{"formula": "the aqueous oxidation of the In-N bond of In(OH)2(H2O)-NH2 (a cluster model of InN) by Br2", "case": "3 further explicit waters, etchant at 1 mol/L, multistep oxidation", "xc": "PBE0-D3(BJ)/SMD//B3LYP-D4", "remark": "this method missed its lab check; rough, as its top isn't a saddle; the metal has fewer neighbors than in many solids, so may react far more easily than its film; the metal may hold too few waters; ωB97M-V's barriers on metals are below measured ones", "Gibbs energy of activation at 25 °C taken as the largest increase from the reactants or any preceding minimum [kJ/mol]": 67.0, "log10(k_Eyring/s⁻¹) per bond at 25 °C with 1 mol/L etchant": 1.1}
{"formula": "amorphous 3:1:1 indium-gallium-zinc oxide", "case": "In atom (neighbours O at 2.02, 2.07, 2.18 and 2.42 Å; nearest metal In at 3.15 Å; 2.07 Å from the defect) with the most spin in its sphere at an O vacancy (charge +1; the missing O was bonded to 4 In; nearest metals In at 1.9 Å, In at 2.1 Å, In at 2.3 Å, In at 2.8 Å and Zn at 3.8 Å)", "xc": "HSE06 on r2SCAN geometries", "remark": "not checked against measurements; a learned potential made the glass; the structure isn't a minimum in HSE06; this method's Ga and In couplings were 30 to 70% too small in two measured radicals; the isotropic part lacks core polarization; this form is never the stable one in HSE06", "¹¹⁵In isotropic hyperfine coupling constant [MHz]": 2124, "¹¹⁵In hyperfine coupling tensor principal component (smallest in magnitude) [MHz]": 2049, "middle eigenvalue of the In-115 hyperfine matrix (ordered by magnitude) [MHz]": 2052, "strongest principal hyperfine coupling to the indium-115 nucleus [MHz]": 2271}
{"formula": "TMS-functionalized amorphous SiO₂ with 2.1 O-TMS groups/nm² and 2.1 OH groups/nm²", "case": "etch step (*O)3Si(OSi(CH3)3) + HCl(g) → (*O)2SiCl(OSi(CH3)3) + *OH (HCl breaking the Si-O back bond), reaction site: Si, initial bonds to O: 1.59, 1.61, 1.65 and 1.65 Å, bond broken: 1.65 Å, cell area: 1.45 nm²", "xc": "transition-state theory on r2SCAN+rVV10", "remark": "this method missed its lab check on barriers; one patch of a glass that a learned potential made; one site of one small amorphous model", "log10(r/s⁻¹) for barrier crossing per vacant site from the gas at 1 Torr and 25 °C": -18.8, "log10(r/s⁻¹) for barrier crossing per vacant site from the gas at 1 Torr and 250 °C": -9.7, "log10(r/s⁻¹) for barrier crossing per vacant site from the gas at 1 Torr and 600 °C": -4.7, "log10 of the rate constant in s⁻¹ for passage from the adsorbed state through the TS at 25 °C": -14.7, "log10 of the rate constant in s⁻¹ for passage from the adsorbed state through the TS at 250 °C": -3.2, "log10 of the rate constant in s⁻¹ for passage from the adsorbed state through the TS at 600 °C": 2.9}
{"formula": "gas-phase reaction BMe2(OEt) → BMe2 + OEt", "xc": "PBE0-D3(BJ)", "remark": "not checked against measurements", "BDE_298 [kJ/mol]": 543.4, "reaction entropy change at 298 K, 1 bar [J/(mol K)]": 196}
{"formula": "non-crystalline InGaZnO₄", "case": "O atom (bonded to 1 In and 2 Ga; 3.77 Å from the defect) at an O vacancy (charge +2; the missing O was bonded to 3 In and 1 Ga; nearest metals In at 2.1 Å, Ga at 2.3 Å, In at 2.5 Å, In at 3.0 Å and Ga at 3.3 Å)", "xc": "LAK on r2SCAN geometries", "remark": "such values missed their lab check; a learned potential made the glass; includes a lasting rearrangement of the glass", "¹⁷O quadrupolar coupling constant C_Q [MHz]": 4.82}
{"formula": "gas-phase reaction Rh(thd)3 → Rh(thd)2 + thd", "case": "thd: 2,2,6,6-tetramethyl-3,5-heptanedionato", "xc": "a collision-limit estimate on ωB97M(2)//PBE0-D3(BJ)", "remark": "not checked against measurements", "log10 k∞ (s⁻¹), upper bound, 200 °C": -13.7, "log10 k∞ (s⁻¹), upper bound, 300 °C": -7.3, "log10 k∞ (s⁻¹), upper bound, 400 °C": -2.7}
{"formula": "amorphous Ta₂O₅ with 4.7 OH per 100 Å² of surface", "case": "aniline adsorbed, 1.27 nm² supercell, gas pressure 10 Pa", "xc": "transition-state theory on r2SCAN+rVV10", "remark": "not checked against measurements; one patch of a glass that a learned potential made; the slab has a lower form", "log10 θeq of the intact molecule at 250 °C, neglecting reactions": -0.7}
{"formula": "self-trapped holes (a peroxide at charge +2) in amorphous In-Ga-Zn oxide (In:Ga:Zn = 10:1:1)", "case": "on atoms within a few Å of an O site at the top of the valence band, originally bonded to In at 2.04 Å, In at 2.06 Å, In at 2.11 Å", "xc": "DFT-r2SCAN", "remark": "a learned potential made the glass; not checked against measurements, and a related check on crystals missed; a single hole may be bound too weakly; one site in one model; the holes would rather be in the valence band", "U_eff [eV]": -0.39}
{"formula": "zinc-blende GaP", "sg": "F-43m", "case": "C(Ga), 1E20 defects/cc, defect charge +1, free-carrier scattering off", "xc": "r2SCAN + T-matrix and Boltzmann transport", "remark": "this method missed its lab check on dopants that give free carriers", "κ_lat at room temperature with the defects modeled as pure mass disorder [W/m-K]": 71.1}
{"formula": "pristine RuAl (110) facet", "case": "surface Al atom (bonded to 6 Ru and 3 Al, and to C and Mo of the adsorbate; level with the adsorbate-free surface's top heavy atom; one of 2 alike) beside intact adsorbed Mo(CO)6, coverage = 1.00/nm2", "xc": "PBEsol ΔSCF on r2SCAN+rVV10 geometries", "remark": "its lab check passed, but had no case like this; its calibration, in a metal, may not carry over; at best metastable, as a reacted form is lower", "Al 2p3/2 core-level binding energy relative to EF (calibrated against one experimental peak) [eV]": 72.18}
{"formula": "amorphous 1:4:1 indium-gallium-zinc oxide", "case": "O atom (bonded to 2 In and 2 Ga; 4.00 Å from the defect) at interstitial H (charge -1; as a hydroxyl; nearest metals Ga at 2.4 Å, Ga at 2.4 Å, Ga at 2.4 Å, Ga at 2.5 Å and Ga at 2.8 Å)", "xc": "LAK on r2SCAN geometries", "remark": "such values missed their lab check; a learned potential made the glass; it may ionize in a larger cell; metals trap two of the electrons, and in HSE06 such forms are almost never as stable as charge +1", "¹⁷O quadrupolar coupling constant C_Q [MHz]": -2.83}
{"formula": "gas-phase reaction TiCl4(PMe3) → TiCl4 + PMe3", "xc": "a collision-limit estimate on ωB97M(2)//PBE0-D3(BJ)", "remark": "not checked against measurements", "log10 k∞ (s⁻¹), upper bound, 200 °C": 9.5, "log10 k∞ (s⁻¹), upper bound, 300 °C": 11.0, "log10 k∞ (s⁻¹), upper bound, 400 °C": 12.1}
{"formula": "NO adsorbed on the Al/Ir-terminated IrAl(110) surface", "xc": "rev-vdW-DF2", "d_min(N–Ir), adsorbate N to surface Ir [Å]": 1.78, "length of the N–O bond in the adsorbed state [Å]": 1.16}
{"formula": "3C-SiC (space group F-43m) doped with 1.8×10²¹ cm⁻³ Al occupying 3.7% of the Si sites", "case": "periodically doped with neutral impurities, r2SCAN cell parameters from before doping, excluding SOC", "xc": "HSE06 on r2SCAN geometries", "remark": "not checked against measurements", "hole–dopant coupling strength (RMS matrix element × cell volume, Δk = 0.83 Å⁻¹, 0.26 eV from the VBM) [eV Å³]": 18}
{"formula": "amorphous 2:2:1 indium-gallium-zinc oxide", "case": "O atom (bonded to 2 In, 1 Ga and 1 Zn; 2.89 Å from the defect) at interstitial H (charge +1; as a hydroxyl; nearest metals Zn at 2.5 Å, Zn at 2.6 Å, Ga at 2.7 Å, In at 2.7 Å and In at 2.9 Å)", "xc": "DFT-r2SCAN", "remark": "not checked against measurements; a learned potential made the glass; without the cell's charged background, about 0.2 eV higher per unit of positive charge; with the core hole its sign may differ", "O 1s binding energy shift without final-state effects, relative to the O average in the defect-free film [eV]": 0.56, "O 1s BE shift (initial state only, same atom, defective minus pristine) [eV]": 0.01}
{"formula": "an O vacancy near the interface of amorphous HfO2 on monolayer MoS2", "case": "3.1 Å into the amorphous HfO2 from interface 1, total charge +1, reaction: H in the O vacancy → the vacancy + H on a nearby anion", "xc": "HISS + transition-state theory with a kT/h prefactor", "remark": "one path at one site in one model; not checked against measurements", "lg(kf/s⁻¹), ZPE-corrected, at 125 °C": -20.1, "lg(kf/s⁻¹), ZPE-corrected, at 400 °C": -6.4}
{"formula": "NiSi2", "sg": "Fm-3m", "case": "free-standing 0.45 nm thick (100) film, 3 atomic layers, both faces Si-terminated", "xc": "PBEsol on rescaled r2SCAN geometries", "remark": "this method missed its lab check on elements' work functions", "workfunction ϕ [eV]": 4.74}
{"formula": "amorphous Al₂O₃ with 7.2 OH per 100 Å² of surface", "case": "reaction O-H* + Ru(tmm)(CO)3 → O-Ru(CO)3(tmm·H)* (Ru(tmm)(CO)3 = tricarbonyl(trimethylenemethane)ruthenium) at a full inhibitor layer of aniline (bound by aniline + OH* → C6H6N* + H2O; 4.5 per nm²), less one molecule per cell,, surface cell area 1.11 nm²", "xc": "ωB97M-V//r2SCAN+rVV10", "remark": "not checked against measurements; a surface atom is drawn up, over an unknown barrier; from a constrained structure, not a true saddle; one patch of a glass that a learned potential made; the slab has a lower form", "apparent activation energy relative to the separated reactants [eV]": 3.26, "activation barrier relative to the adsorbed state [eV]": 3.82, "TS energy on the inhibited surface relative to that on the uninhibited surface, each at its best site [eV]": 2.61}
{"formula": "amorphous HfO₂ with 6.7 OH per 100 Å² of surface", "case": "reaction HexSH → C6H13S* + H* (by S-H scission; HexSH = hexanethiol), 1.19 nm² supercell, gas pressure 10 Pa", "xc": "transition-state theory on optB88-vdW//r2SCAN+rVV10", "remark": "r2SCAN+rVV10 missed its lab check on sticking probabilities; one patch of a glass that a learned potential made; other bonds change too; the product can fall back, so it assumes a further step that takes 1 s; with estimated vibrations", "log10 of the site-normalized net reaction rate in s⁻¹ at 150 °C, with competing channels neglected": -4.7, "log10 of the site-normalized net reaction rate in s⁻¹ at 250 °C, with competing channels neglected": -5.6, "log10 of the site-normalized net reaction rate in s⁻¹ at 350 °C, with competing channels neglected": -7.0, "log10 of the site-normalized net reaction rate in s⁻¹ at 450 °C, with competing channels neglected": -8.1}
{"formula": "Ge dangling bond backed by two Si and one Ge near the interface of SiO₂ on relaxed Si₀.₅Ge₀.₅(001)", "case": "0.9 Å into the Si0.5Ge0.5 from interface 1, total charge +1, reaction: Ge-H + H in a bond of the channel → bare Ge + H2", "xc": "HISS", "remark": "one path at one site in one model; the same calculation in HSE06 missed its lab check", "forward reaction barrier [eV]": 1.34, "reverse energy barrier [eV]": 0.57, "energy change of the reaction (products minus reactants) [eV]": 0.78}
{"formula": "SiFN(CH₃)₂* → N(CH₃)₂* + SiF* on Si-terminated C54-TiSi₂(111)", "xc": "harmonic transition-state theory on RPBE//rev-vdW-DF2", "base-10 logarithm of the forward reaction rate constant in s⁻¹ at 200 °C": 7.2, "base-10 logarithm of the forward reaction rate constant in s⁻¹ at 300 °C": 8.2, "base-10 logarithm of the forward reaction rate constant in s⁻¹ at 400 °C": 8.9}
{"formula": "HfO₂ (polar orthorhombic Pca2₁) doped with La on 6.25% of the cation sublattice and charge-balanced by vacancies on 1.56% of O sites", "case": "zero stress, one Hf₃₀La₂O₆₃ SQS supercell, best unconstrained minimum-energy path found for switching 32 f.u.", "xc": "r2SCAN+rVV10", "cell volume per cation at the saddle point [Å3]": 33.44, "calculated bandgap energy (at the transition state) [eV]": 4.12}
{"formula": "NiAl", "sg": "Pm-3m", "case": "Hf on Ni's site", "xc": "DFT-r2SCAN", "net Bader charge of hafnium [e]": 0.89, "local magnetic moment on Hf [μ_B]": 0.0, "Ω_rel [Å3]": 16.3, "nearest Hf–Al separation [Å]": 2.68, "nearest Hf–Ni separation [Å]": 2.79}
{"formula": "CaNiGa₂", "sg": "Cmcm", "case": "crystal structure from r2SCAN, cell edges a, c, b in order of increasing length", "xc": "LAK", "(ρ₀λ)_a, constant mean free path [×10⁻¹⁶ Ω m²]": 12.0, "ρλ along the b axis at constant λ [×10⁻¹⁶ Ω m²]": 18.9, "resistivity–mean free path product for transport along c, constant-λ approximation [×10⁻¹⁶ Ω m²]": 10.0, "ρ·λ (constant-MFP model, with ρ taken as 3/Tr σ) [×10⁻¹⁶ Ω m²]": 12.7}
{"formula": "interstitial O at the metastable form of the Σ5 (310)[001] symmetric tilt grain boundary in θ-CuAl2", "case": "one segregated atom for every 0.91 nm² of boundary", "xc": "RPBE", "remark": "not checked against measurements; a lower structure may exist", "E_seg,min (bulk interstitial reference in CuAl₂, negative = bound) [eV]": -0.29}
{"formula": "4H-SiC", "case": "Ge(C), 4H polytype, C(h) site, q = +1, 1 unpaired electron, no phonon-carrier scattering, directionally averaged", "xc": "PBEsol (partly with r2SCAN force constants) + T-matrix and Boltzmann transport", "remark": "the same calculation in r2SCAN missed its lab check on dopants that give free carriers; the defect's scattering is probably a little low; leaves out scattering by the defect's spin or reorientation; rough, as its electronic state depends on the k-points; sensitive to a small gap between the defect's levels", "defect density threshold for 10% suppression of κph at room temperature [per cm³]": 1.2e+18, "defect density threshold for 50% suppression of κph at room temperature [per cm³]": 3.1e+19}
{"formula": "electron-induced dipolar dissociation of gaseous ScCl₂(NCO) into ScCl₂⁺ and NCO⁻", "xc": "PBE0-D3(BJ)//ωB97X-D3(BJ)", "remark": "not checked against measurements", "reaction threshold energy from thermochemistry at 0 K [eV]": 8.86}
{"formula": "α-In₂Se₃ homobilayer in the AbBcA BaCcB configuration with both tetrahedrally coordinated sides at the outer surfaces", "case": "stacking listed bottom to top, anions in uppercase, under an out-of-plane electric field D/ε0, positive pointing up, fixed atomic positions, step = top minus bottom vacuum potential, excluding the drop of the applied field itself", "xc": "r2SCAN+rVV10", "remark": "not checked against measurements", "potential step at an applied field of 2 V/nm [mV]": 3403.8}
{"formula": "the gas-phase dissociative ionization e⁻ + BMe2(NH2) → BMe2⁺ + NH2 + 2 e⁻", "xc": "PBE0-D3(BJ)//ωB97X-D3(BJ)", "remark": "not checked against measurements", "reaction threshold energy from thermochemistry at 0 K [eV]": 11.74}
{"formula": "ZrO₂ (polar orthorhombic Pca2₁) doped with Gd on 6.25% of the cation sublattice and charge-balanced by vacancies on 1.56% of O sites", "case": "ε = 0% (biaxial), (001) film, Zr₃₀Gd₂O₆₃ SQS supercell, uniform P reversal, spacer and polar layers trading places", "xc": "HSE06 on r2SCAN+rVV10 geometries", "remark": "4f levels left out", "calculated bandgap energy (at the transition state) [eV]": 5.44}
{"formula": "adlayer of TiCp on Al-terminated Al3Ti(110)", "case": "supercell area of 1.87 nm²", "xc": "rev-vdW-DF2", "φ (coverage 0.5 nm⁻²) [eV]": 4.14, "q_Bader per adsorbate (average, 0.5 nm⁻²) [e]": 0.57, "φ (coverage 1.1 nm⁻²) [eV]": 4.03, "q_Bader per adsorbate (average, 1.1 nm⁻²) [e]": 0.42, "φ (coverage 2.1 nm⁻²) [eV]": 3.89, "q_Bader per adsorbate (average, 2.1 nm⁻²) [e]": 0.40}
{"formula": "bromine-assisted abstraction HCOOH* + Br* → HCOO* + HBr* on Mo(110) precovered with 5.3 Br per nm²", "case": "supercell area of 1.12 nm²", "xc": "harmonic transition-state theory on rev-vdW-DF2", "remark": "this method missed its lab check on clean surfaces' barriers; the layer rearranges into a higher form than its reference, and a lower one may exist", "log10 of the site-normalized forward rate constant in s⁻¹ at unit coverages, 200 °C": 0.2, "log10 of the site-normalized forward rate constant in s⁻¹ at unit coverages, 300 °C": 2.5, "log10 of the site-normalized forward rate constant in s⁻¹ at unit coverages, 400 °C": 4.1, "log10 kb (s⁻¹ per site, unit coverages) at 300 °C": 8.7}